First-principles data

crystal	system	functional	remark	Ir-Ir bond length (min) [Å]	maximum bond distance r_max(Ir–Ir) [Å]	iridium–silicon bond distance to the adsorbate [Å]
adsorbate-free Ir (111) facet	surface Ir atom (bonded to 9 Ir, and to Si of the adsorbate; 0.1 Å above the adsorbate-free surface's top heavy atom; one of 3 alike) beside reacted SiCl2 (split into ClSi (on Ir) and Cl (on Ir)), surface coverage 0.98 nm⁻²	r2SCAN+rVV10	other products may be lower	2.64	2.86	2.32